We ran DFT (r2SCAN) on Sr2ZnAs2 [Cmc21] and found that its index of refraction for a-polarized light is 3.035, its refractive index nb (E ∥ b) is 2.967 and its nc is 3.025.